Computed values

CsOsNO3 (010) surface (Pnma), 10.9 Å thick film | DFT-HSE06 | computed E_g 4.3 eV
Mg3Y2Cu2 (Cmmm) | DFT-PBEsol | computed E_g 0.0 eV
KRbLi2Te2 (P4mm) | DD-PBE0 | computed E_g 3.8 eV
Ba3Pd2Ag7 (R-3m) | DFT-HSE06 | computed E_g 0.0 eV
ZnGa2Te4 (zinc gallium telluride) (I-42m) | DFT-HSE06 | computed E_g 1.1 eV; vs expt.: ZnGa2Te4 (defect chalcopyrite, I-4): band gap = 1.35 eV (298 K, structure assignment uncertain)
CaRuBN (P4/nmm), (100) surface, 5.4 Å film | DFT-r2SCAN | computed E_g 0.0 eV
MgCuAs (P3m1), (11-20) surface, 6.2 Å film | DFT-PBEsol | computed E_g 0.2 eV
Sn3AsTe2 (I4/mmm) | DFT-HSE06 | computed E_g 0.0 eV
KGeTe3 (P-1) | N12 | computed E_g 0.8 eV
Ba3Au (11-20) surface (R-3m), 6.9 Å thick film | DFT-r2SCAN | computed E_g 0.0 eV
TiTa4Mo5 (101) surface (P4/mmm), 9.4 Å thick film | HSE03 | computed E_g 0.0 eV
VW2 (001) surface (I4/mmm), 18.5 Å thick film | DFT-HSE06 | computed E_g 0.0 eV
Mg5Ag4Cu (P4/mmm) | DFT-HSE06 | computed E_g 0.0 eV
V2Au (Fmmm) | TM | computed E_g 0.0 eV
Hf4Se (100) surface (I-42d), 8.2 Å thick film | DFT-PBEsol | computed E_g 0.0 eV
TiSn3S7Se (Pm) | DFT (LDA) (remark: doubtful: the gap is so narrow that the bands may be crossed or inverted) | computed E_g 0.0 eV
ScCo2 (P63/mmc) | HSE03 | computed E_g 0.0 eV; vs expt.: ScCo2 (MgCu2 type, Fd-3m): band gap = 0 eV (a metal, no gap)
clinopyroxene NaFeGe2O6 (110) surface, 13.1 Å thick film | DFT-HSE06 (remark: not the ground state) | computed E_g 3.7 eV
Hf2CrSi2 (100) surface (P4/mbm), 9.6 Å thick film | DFT-HSE06 | computed E_g 0.0 eV
Pd2Zn5 (P4/mbm), (100) surface, 13.1 Å film | DFT-r2SCAN | computed E_g 0.0 eV
BaIrGa2 (R-3m) | HISS | computed E_g 0.0 eV
InGa2Sc3N6 (Amm2) | evGW0@r2SCAN | computed E_g 1.2 eV
Ti2VCN2 (110) surface (I4/mmm), 8.3 Å thick film | DFT-PBEsol | computed E_g 0.0 eV
FeRhCo2 (100) surface (I-4m2), 7.2 Å thick film | DFT-HSE06 | computed E_g 0.0 eV
Cs5CuBi2 (R-3m) | DFT-HSE06 | computed E_g 0.9 eV
CsBi2F7 (Cmmm) | OFR2 | computed E_g 3.7 eV
CsBr (cesium bromide), film, in (10-10) orientation,, thickness of about 13 Å, with substitution of the outermost Cs by K | HSEsol | computed E_g 5.0 eV
BaMnRhP2 (I-4m2) | PBEsol+DMFT | computed E_g 0.0 eV
MnCoAlB2 (010) surface (Amm2), 5.8 Å thick film | DFT-HSE06 | computed E_g 0.0 eV
LaYGa2 (110) surface (P4/mmm), 20.5 Å thick film | optPBE-vdW | computed E_g 0.0 eV
FePtNi2 (100) surface (I4/mmm), 3.6 Å thick film | DFT-HSE06 | computed E_g 0.0 eV
V2Co2Zn (P4/mbm), (101) surface, 9.9 Å film | DFT-HSE06 | computed E_g 0.0 eV